monoclinic hafnium(IV) oxide in P2₁/c, no. 14, Cu–Y defect pair (Cuᵢ–Y_Hf), charge -1, spin 1/2, about C1 symmetry, nucleus: O with 4 Hf at 2.10 to 2.32 Å, 2.88 Å from the atom with the most spin | HSE06 (remark: this charge is never the stable one) | ¹⁷O HFC principal value Aii (lowest in magnitude) -8.19 MHz | ¹⁷O HFC principal value Aii (second largest in magnitude) -8.32 MHz | oxygen-17 hyperfine interaction tensor eigenvalue farthest from zero -31.1 MHz | core-polarization contribution to the ¹⁷O isotropic hyperfine coupling constant 5.63 MHz